DFT results

[Boltzmann equation in the hybrid HSE06] chromium(III) sulfide (Cr2S3) [R-3c], temperature: 300: mean width of the phonons, as a share of their frequency, at 300 K by the Boltzmann equation in HSE06 = 0.31 %, share of the lattice thermal conductivity that is tunnelling between modes at 300 K by the Boltzmann equation in HSE06 = 0.66 %
[Boltzmann equation in the hybrid HSE06] WBO3 [R-3c], temperature: 300: mean width of the phonons, as a share of their frequency, at 300 K by the Boltzmann equation in HSE06 = 0.70 %, share of the lattice thermal conductivity that is tunnelling between modes at 300 K by the Boltzmann equation in HSE06 = 1.00 %